Task: estimate the r²SCAN on r²SCAN+rVV10 geometries result for Cl-doped 2H-WSe₂ (P63/mmc) with 1% of Se sites substituted (3.2×10²⁰ cm⁻³) (neutral dopants periodically arranged in the layered bulk, cell fixed to the undoped r2SCAN+rVV10 one, spin-orbit interaction omitted) (remark: not checked against measurements).
Answer: E_F − E_C (rigid-band approximation, undoped host at the same electron concentration) 0.100 eV and density of states at E_F with the host bands unperturbed and E_F shifted to give the same electron concentration 5.1e+21 per eV per cm³

Task: estimate the HSE06 on r²SCAN geometries result for Mo_Mg-doped MgZnO₂ (Pmc21) at 6.25% site fraction, 1.3×10²¹ Mo/cm³ (ordered alloy, periodic array of neutral dopants, at the undoped r2SCAN lattice, site symmetry 1, no spin-orbit coupling) (remark: not checked against measurements; another form is close in energy, and other methods may prefer it).
Answer: E_F − E_C (rigid-band approximation, undoped host at the same electron concentration) 1.103 eV and density of states at E_F with the host bands unperturbed and E_F shifted to give the same electron concentration 2.2e+21 per eV per cm³

Task: estimate the HSE06 on r²SCAN geometries result for Zn2SnO4 (P4122) with H on 3.12% of the O sites (1.5×10²¹ cm⁻³) (periodic array of neutral dopants, site beside 3 Zn and 1 Sn, at the undoped r2SCAN lattice, site symmetry 1, no spin-orbit coupling) (remark: not checked against measurements).
Answer: E_F − E_C (rigid-band approximation, undoped host at the same electron concentration) 1.385 eV and density of states at E_F with the host bands unperturbed and E_F shifted to give the same electron concentration 2.2e+21 per eV per cm³

Task: estimate the LAK on r²SCAN geometries result for heavily doped ZnTe (F-43m) with 3.12% substitution of Te by Br ([Br] = 5.6×10²⁰ cm⁻³) (non-SOC calculation, ordered array of charge-neutral dopants, undoped r2SCAN+rVV10 cell parameters) (remark: not checked against measurements; the sampled k-points may miss some valleys).
Answer: ε_F − ε_c for the undoped host with a jellium background at matched electron concentration 0.482 eV

Task: estimate the LAK on r²SCAN geometries result for crystalline InGaZnO₄ (R3m) at a substitutional Y doping level of 1.4×10²¹/cm³ (Zn-site fraction 11.1%) (crystal with separate Ga and Zn layers, neutral dopants in a periodic supercell, undoped r2SCAN lattice parameters, without SOC) (remark: not checked against measurements).
Answer: Fermi energy E_F above the conduction-band minimum (CBM) 1.282 eV

Q: What does TASK on r²SCAN geometries give for ZnO (P63mc) with La on 1.39% of the Zn sites (5.9×10²⁰ cm⁻³) (periodic array of neutral dopants, at the undoped r2SCAN lattice, no spin-orbit coupling) (remark: not checked against measurements)?
A: The E_F − E_C (rigid-band approximation, undoped host at the same electron concentration) is 0.789 eV and the density of states at E_F with the host bands unperturbed and E_F shifted to give the same electron concentration is 1.4e+21 per eV per cm³.

Q: What does TASK on r²SCAN geometries give for Ta_Mg-doped MgZnO₂ (Pmc21) at 6.25% site fraction, 1.3×10²¹ Ta/cm³ (ordered alloy, periodic array of neutral dopants, at the undoped r2SCAN lattice, site symmetry 1, no spin-orbit coupling) (remark: not checked against measurements; another form is close in energy, and other methods may prefer it)?
A: The Fermi energy E_F above the conduction-band minimum (CBM) is 0.693 eV.

Task: estimate the TASK on r²SCAN geometries result for Br-doped In₂O₃ (Ia-3, 4.17% of O sites substituted, 1.9×10²¹ cm⁻³) (non-SOC calculation, ordered array of neutral impurities, host at its undoped r2SCAN lattice constants) (remark: not checked against measurements).
Answer: E_F − E_C (rigid-band approximation, undoped host at the same electron concentration) 1.593 eV and density of states at E_F with the host bands unperturbed and E_F shifted to give the same electron concentration 2.4e+21 per eV per cm³